Formula & Space group & Case & Theory & Remark & Formation energy with the Fermi level at midgap [eV] & Equilibrium charge state for a mid-gap Fermi level [e] & Defect formation energy ΔH$_{D}$,q (q = +2, E$_{F}$ = E$_{V}$) [eV] & Defect formation energy ΔH$_{D}$,q (q = +1, E$_{F}$ = E$_{V}$) [eV] & Defect formation energy ΔH$_{D}$,q (q = 0, E$_{F}$ = E$_{V}$) [eV] & Defect formation energy ΔH$_{D}$,q (q = -1, E$_{F}$ = E$_{V}$) [eV] \\
\hline
AlInP$_{2}$ & P$\bar{4}$m2, no. 115 & $\mathrm{Ir_{In}}$ defect, atoms exchanged with reservoirs of the pure elements & HSE & a hybrid suits this metal reservoir poorly; not checked against measurements & 1.78 & 0.00 & 0.90 & 1.08 & 1.78 & 3.12 \\